First-principles data

According to r²SCAN, a neutral Cr vacancy (site 3 of 5) in Ta2NbCr5N4 (space group P4mm) (48-atom cell) (remark: doubtful) has a mean density of states in a window of roughly ±0.4 eV centred on EF of 0.321 states/eV per atom, a spin polarisation of the electronic states near the Fermi level of -29.79 %, a total magnetic moment per cell of 10.7 μ_B and a maximum atom-resolved spin moment of 2.702 μ_B.

At the r2SCAN+rVV10 level, Fe substituting for Ru in V5RuGe2 (space group P-4m2) (1 in 4) shows a mean density of states in a window of roughly ±0.4 eV centred on EF of 0.577 states/eV per atom.

According to BEEF-vdW, a neutral missing Ge atom (site 1 of 3) in strontium magnesium palladium germanide (Sr2MgPd3Ge4) (space group No. 115) (30-atom supercell) has a mean density of states in a window of roughly ±0.4 eV centred on EF of 0.506 states/eV per atom.

According to r²SCAN, a neutral missing Ag atom in Co-Ni-Ag-Cu compound Co5NiAgCu (space group No. 3) (32-atom supercell) has a mean density of states in a window of roughly ±0.4 eV centred on EF of 0.836 states/eV per atom, a spin polarisation of the electronic states near the Fermi level of -68.21 %, a total magnetic moment per cell of 41.24 μ_B and a maximum atom-resolved spin moment of 2.102 μ_B.

At the PBEsol level, BiSc8Sb3S4 (space group No. 42) shows a mean density of states in a window of roughly ±0.4 eV centred on EF of 0.517 states/eV per atom, a max. Γ phonon freq. (computed cell) of 291.2 cm^-1 and an enthalpy of mixing ΔH_mix from the Pmmn end members Sc2SbS and Sc2BiS of 2.182 meV/atom.

According to HSE06, a neutral missing Y atom (12-fold site) in yttrium oxide (Y4O) (space group No. 221) (35-atom supercell) has a mean density of states in a window of roughly ±0.4 eV centred on EF of 0.974 states/eV per atom.

According to PBEsol, a neutral Zr vacancy (next to 1 Sc, 12 Zn and 3 Zr) in ScZr3Zn8 (space group P3m1) (36-atom cell) has a mean density of states in a window of roughly ±0.4 eV centred on EF of 0.866 states/eV per atom.

At the optPBE-vdW level, a neutral missing C atom (site 6 of 8) in W3Si5C8 (space group No. 6) (64-atom supercell) (remark: doubtful: the result may owe much to the strain of another method's geometry) shows a mean density of states in a window of roughly ±0.4 eV centred on EF of 0.315 states/eV per atom.

According to r2SCAN+SOC, Sr3Si5 (space group P31m) has a mean density of states in a window of roughly ±0.4 eV centred on EF of 0.273 states/eV per atom.

At the HSE06 level, a Fe substitutional on Co (8-fold site) in cobalt silicide (Co5Si3) (space group No. 193) (1 out of 20) (remark: doubtful: the cells may be in different spin or electronic states, so their differences needn't come from the stated change) shows a mean density of states in a window of roughly ±0.4 eV centred on EF of 0.129 states/eV per atom, a spin polarisation of the electronic states near the Fermi level of 35.31 %, a total magnetic moment per cell of 21 μ_B and a maximum atom-resolved spin moment of 2.041 μ_B.

According to r²SCAN, calcium manganese iron carbide (Ca2MnFe3C4) (space group No. 5) has a mean density of states in a window of roughly ±0.4 eV centred on EF of 0.446 states/eV per atom.

At the r²SCAN level, a Zn substitutional on Mn in Ta-Cr-Mn compound Ta2CrMn3 (space group No. 166) (8.33% Zn-doped) (remark: doubtful) shows a mean density of states in a window of roughly ±0.4 eV centred on EF of 0.794 states/eV per atom, a spin polarisation of the electronic states near the Fermi level of 18.71 %, a total magnetic moment per cell of 15.16 μ_B and a maximum atom-resolved spin moment of 2.353 μ_B.